GGA-PBEsol gives Na4ZnHg3As4 (I-42m) a highest zone-centre vibration of the computed cell of 182.0 cm⁻¹ and an energy of mixing from NaZnAs and NaHgAs in the P4/nmm structure of 8.790 meV/atom.
r²SCAN+SOC gives a cubic intermetallic NaTh3(111) slab (Pm-3m, No. 221) (5.7 Å slab) a work function of 3.5 eV.
r²SCAN gives Ca2SeTe (R3m) a lattice constant a of 4.804 Å and a lattice constant c of 23.84 Å.
PBE0@PBE predicts that the (11-20) face of trigonal barium silver sulfide (BaAg2S2) (P-3m1, No. 164) (4.3 Å slab) has a calculated band gap of 3.0 eV.
PET-OMat-S (machine-learned potential) gives the Co(Ge)^0 defect in tetragonal yttrium cobalt germanide (YCo2Ge2) (I4/mmm, No. 139) (25-atom cell, chemical potentials of the pure elements) a formation energy of 1.7 eV.
r²SCAN gives the As(Si) defect (6-fold site) in trigonal niobium rhenium silicide (NbReSi) (P31m, No. 157) (1 of 9 replaced) a density of states within about 0.4 eV of the Fermi level of 0.444 states/eV per atom.
GGA-PBEsol predicts that a tetragonal intermetallic Be3Ni(100) slab (I4/mmm, No. 139) (4.7 Å slab) has a work function of 4.7 eV.
vdW-DF-cx predicts that Pb2Si2GeC3 (Fmm2) (remark: doubtful: it includes the strain energy of another functional's geometry) has a formation energy of 0.8 eV per atom.